Calculated properties

third intermediate in the aqueous cleavage of the Zr-O bond of Zr(OH)F2-OZr(OH)3 (a cluster model of ZrO2) by H2O2 (keeping its O-O bond), 3 further explicit waters, etchant at 1 mol/L, a path on which the metal first binds the new group; at this point: with the bond whole and a new group other than water on the metal
functional: B3LYP-D4/C-PCM
internuclear distance of the scissile Zr–O bond to the leaving group: 2.178 angstrom

transition state 4 for HF2⁻-mediated Zr-O bond scission in Zr(OH)3-OZr(OH)3, a cluster model of ZrO2, in aqueous solution, 2 further explicit waters, etchant at 1 mol/L, a path on which the metal first binds the new group; at this point: Zr-O breaks
functional: B3LYP-D4/C-PCM
internuclear distance of the scissile Zr–O bond to the leaving group: 3.146 angstrom
absolute value of the imaginary frequency: 97 cm^-1